Calculated properties

ordered In₀.₆Al₀.₄P (No. 160), +2.4% uniaxial strain along [0001], other dimensions held
functional: DFT (PBEsol)
mean nearest-neighbour (NN) spacing: 2.466 Å
shortest bond length from Al to its first coordination sphere: 2.388 Å
distance from aluminum to the furthest atom in its first coordination sphere: 2.450 Å

Mo₂F₅ (No. 15), on the lattice of Cr2F5
functional: DFT-LDA
mean nearest-neighbour (NN) spacing: 1.999 Å
average distance from the Mo site to its first coordination shell: 2.034 Å

CdZnS2 (P3m1), +2.4% biaxial strain in the (0001) plane, other dimensions held
functional: DFT (PBE)
mean nearest-neighbour (NN) spacing: 2.442 Å
shortest bond length from Zn to its first coordination sphere: 2.374 Å
distance from zinc to the furthest atom in its first coordination sphere: 2.470 Å

wurtzite AlSb (No. 186), +2.25% shear strain between [11-20] and [0001]
functional: DFT (PBEsol)
mean nearest-neighbour (NN) spacing: 2.658 Å
shortest bond length from Sb to its first coordination sphere: 2.658 Å
distance from antimony to the furthest atom in its first coordination sphere: 2.673 Å

SnPtSe4, sheet, -2% biaxial strain in its plane
functional: DFT (PBEsol)
mean nearest-neighbour (NN) spacing: 2.526 Å
vertical height h between the lowest and highest atoms: 3.068 Å
shortest bond length from Sn to its first coordination sphere: 2.658 Å
distance from tin to the furthest atom in its first coordination sphere: 2.681 Å

LiCu3 (I4/mmm), -1.5% biaxial strain in the (110) plane, other dimensions held
functional: DFT (PBE)
mean nearest-neighbour (NN) spacing: 2.542 Å
shortest bond length from Cu to its first coordination sphere: 2.542 Å
distance from copper to the furthest atom in its first coordination sphere: 2.580 Å

CsF (No. 221), on the lattice of TlF
functional: DFT (PBEsol)
mean nearest-neighbour (NN) spacing: 2.881 Å
average Cs-site bond length (8 nearest neighbors): 2.881 Å

Cu₂ZnSnSe₄ (No. 121), -2.4% biaxial strain in the (110) plane, other dimensions held
functional: DFT (PBEsol)
mean nearest-neighbour (NN) spacing: 2.382 Å
shortest bond length from Se to its first coordination sphere: 2.348 Å
distance from selenium to the furthest atom in its first coordination sphere: 2.561 Å

Li₃OBr (No. 221), on the lattice of Li3OCl
functional: DFT (PBEsol)
mean nearest-neighbour (NN) spacing: 2.079 Å
average Br-site bond length (12 nearest neighbors): 2.716 Å

Sr₂CoO₂I₂, 2D sheet
functional: DFT (PBEsol)
mean nearest-neighbour (NN) spacing: 2.534 Å
vertical height h between the lowest and highest atoms: 6.543 Å
unit-cell edge length a: 4.031 Å
average Co-site bond length (4 nearest neighbors): 2.016 Å

MoS2, sheet, +2% uniaxial strain along a shortest lattice vector
functional: DFT (PBE)
mean nearest-neighbour (NN) spacing: 2.407 Å
vertical height h between the lowest and highest atoms: 3.110 Å
shortest bond length from S to its first coordination sphere: 2.407 Å
distance from sulfur to the furthest atom in its first coordination sphere: 2.425 Å
in-plane transverse strain: -0.506 %

WReO₆ (No. 11), on the lattice of WMoO6
functional: rev-vdW-DF2
mean nearest-neighbour (NN) spacing: 1.823 Å
average Re-site bond length (5 nearest neighbors): 1.893 Å

ordered W₀.₅Mo₀.₅S₁.₅Se₀.₅ (No. 8), +1.5% biaxial strain in the (100) plane, other dimensions held
functional: r2SCAN+D3(BJ)
mean nearest-neighbour (NN) spacing: 2.433 Å
shortest bond length from W to its first coordination sphere: 2.408 Å
distance from tungsten to the furthest atom in its first coordination sphere: 2.534 Å

Ga₃Se₂S, 2D sheet, +3% biaxial strain in its plane
functional: DFT (PBE)
mean nearest-neighbour (NN) spacing: 2.461 Å
vertical height h between the lowest and highest atoms: 4.831 Å
shortest bond length from Se to its first coordination sphere: 2.521 Å
distance from selenium to the furthest atom in its first coordination sphere: 2.538 Å

SrPbTiSnO₆ (No. 25), +3% biaxial strain in the (001) plane, other dimensions held
functional: DFT-LDA
mean nearest-neighbour (NN) spacing: 2.066 Å
shortest bond length from Sr to its first coordination sphere: 2.652 Å
distance from strontium to the furthest atom in its first coordination sphere: 3.052 Å

HfReS₂Te₂ (No. 44), +2% biaxial strain in the (001) plane, other dimensions held
functional: DFT (PBE)
mean nearest-neighbour (NN) spacing: 2.554 Å
shortest bond length from Hf to its first coordination sphere: 2.441 Å
distance from hafnium to the furthest atom in its first coordination sphere: 2.481 Å

Ba2ZrTiO6 (I4/mmm), on the lattice of Ba2ZrPbO6
functional: r2SCAN meta-GGA
mean nearest-neighbour (NN) spacing: 2.260 Å
average Ti-site bond length (6 nearest neighbors): 2.063 Å

ordered Sr₀.₅Ca₀.₅SnO₃ (No. 121), on the lattice of SrCaRu2O6
functional: DFT (PBEsol)
mean nearest-neighbour (NN) spacing: 2.066 Å
average Sn-site bond length (6 nearest neighbors): 1.987 Å

Na₄H₃F (No. 123), +2.25% shear strain between [110] and [001]
functional: DFT (PBEsol)
mean nearest-neighbour (NN) spacing: 2.349 Å
shortest bond length from H to its first coordination sphere: 2.350 Å
distance from hydrogen to the furthest atom in its first coordination sphere: 2.407 Å

MnP-type FeP (Pnma), -3% biaxial strain in the (010) plane, other dimensions held
functional: DFT (PBE)
mean nearest-neighbour (NN) spacing: 2.184 Å
shortest bond length from P to its first coordination sphere: 2.184 Å
distance from phosphorus to the furthest atom in its first coordination sphere: 2.537 Å

GeSb2Se4, sheet
functional: DFT (PBE)
mean nearest-neighbour (NN) spacing: 2.789 Å
vertical height h between the lowest and highest atoms: 10.57 Å
unit-cell edge length a: 4.017 Å
average distance from the Se site to its first coordination shell: 2.924 Å

Sr₃NAs (No. 62), on the lattice of Ca3NAs
functional: DFT (PBEsol)
mean nearest-neighbour (NN) spacing: 2.511 Å
average Sr-site bond length (2 nearest neighbors): 2.403 Å

YScInN₃ (No. 12), +1.5% shear strain between [010] and [001]
functional: r2SCAN meta-GGA
mean nearest-neighbour (NN) spacing: 2.287 Å
shortest bond length from Sc to its first coordination sphere: 2.249 Å
distance from scandium to the furthest atom in its first coordination sphere: 2.377 Å

CdCo₂O₃ (No. 12), +2% biaxial strain in the (001) plane, other dimensions held
functional: DFT (PBE)
mean nearest-neighbour (NN) spacing: 2.145 Å
shortest bond length from Cd to its first coordination sphere: 2.390 Å
distance from cadmium to the furthest atom in its first coordination sphere: 2.414 Å

HfZr2GeO8 (I-4), +1% biaxial strain in the (001) plane, other dimensions held
functional: DFT (PBEsol)
mean nearest-neighbour (NN) spacing: 1.954 Å
shortest bond length from Zr to its first coordination sphere: 2.052 Å
distance from zirconium to the furthest atom in its first coordination sphere: 2.243 Å

MnP-type NiSi (Pnma), +2% uniaxial strain along [001], other dimensions held
functional: DFT (PBE)
mean nearest-neighbour (NN) spacing: 2.297 Å
shortest bond length from Ni to its first coordination sphere: 2.297 Å
distance from nickel to the furthest atom in its first coordination sphere: 2.762 Å

NaCl (No. 225), on the lattice of NaBr
functional: DFT (PBE)
mean nearest-neighbour (NN) spacing: 3.016 Å
average Cl-site bond length (6 nearest neighbors): 3.016 Å

TiSeS, sheet
functional: DFT (PBE)
mean nearest-neighbour (NN) spacing: 2.466 Å
vertical height h between the lowest and highest atoms: 3.165 Å
unit-cell edge length a: 6.008 Å
lattice parameter b: 10.41 Å
average Ti-site bond length (6 nearest neighbors): 2.497 Å

CaPbZr2O6 (I-42m), on the lattice of SrPbZr2O6
functional: r2SCAN meta-GGA
mean nearest-neighbour (NN) spacing: 2.202 Å
average Ca-site bond length (8 nearest neighbors): 2.690 Å

TaMo₃S₅Te₃ (No. 6), +2.4% uniaxial strain along [100], other dimensions held
functional: r2SCAN+D3(BJ)
mean nearest-neighbour (NN) spacing: 2.501 Å
shortest bond length from S to its first coordination sphere: 2.390 Å
distance from sulfur to the furthest atom in its first coordination sphere: 2.478 Å

TaNbN (No. 8), +1.6% biaxial strain in the (001) plane, other dimensions held
functional: DFT (PBEsol)
mean nearest-neighbour (NN) spacing: 2.161 Å
shortest bond length from Ta to its first coordination sphere: 2.151 Å
distance from tantalum to the furthest atom in its first coordination sphere: 2.168 Å

ordered W₀.₂₅Mo₀.₇₅O₂ (No. 187), +2% uniaxial strain along [1-100], other dimensions held
functional: rev-vdW-DF2
mean nearest-neighbour (NN) spacing: 2.043 Å
shortest bond length from W to its first coordination sphere: 2.051 Å
distance from tungsten to the furthest atom in its first coordination sphere: 2.066 Å